| crystal | space group | functional | remark | mixing energy relative to Gd2Pd6In and Y2Pd6In in the P-3m1 structure [meV atom⁻¹] |
|---|---|---|---|---|
| GdYPd6In | P3m1 | LDA+U | doubtful: it includes the strain energy of another functional's geometry | -0.064 |